Computed values

Crystal, Case, Functional, Remark, Adsorption energy (negative if bound) [eV]
WF6 adsorbed on amorphous SiO2 with 4.1 OH per nm², "coverage 0.69 per nm², intact", RPA@PBEsol//r²SCAN+rVV10, "not checked against measurements; one small patch, and a learned potential made the glass; the surface is metastable, as it has a lower form; at best metastable, as a reacted form is lower in r2SCAN+rVV10", -0.42
"SiCl₄ adsorbed on Si(100)-(2×1) with one OH and one H per dimer, all OH on the same side of the row", "intact molecule, surface coverage 0.85 nm^-2", RPA+rSE@PBEsol//r²SCAN+rVV10, not checked against measurements, -0.37
SiF₄ adsorbed at the bare (0001) face of α-Al₂O₃, "intact molecule, surface coverage 0.73 nm^-2", rev-vdW-DF2//r²SCAN+rVV10, "not checked against measurements; partly dissociated, with a bond stretched by over 18%; a bond of the surface opens", -2.01